Computed values

r2SCAN molecular dynamics gives the recoil ejection of HfCl from the surface of HCl-modified a-HfO2 (0.8 HCl per nm² added to the bare surface) (kick along the outward normal to the group HfCl as a whole, which has 5 Hf-O bonds to the surface and whose Hf lies 2.21 Å below the highest atom, 1.19 nm² cell at 0 K, one trajectory after a recoil of 25.37 eV, the departing fragment being the kicked atoms with any ligands that hung on them, less any that have broken away) (remark: may be off, as the trajectory didn't conserve energy well; a learned potential made the glass) a height gained by the departing fragment at t = 244.3 fs of 6.50 Å, a height gained by the departing fragment at t = 283.3 fs of 7.02 Å, a height gained by the departing fragment at t = 322.3 fs of 7.51 Å and a height gained by the departing fragment at t = 378.46 fs of 8.01 Å.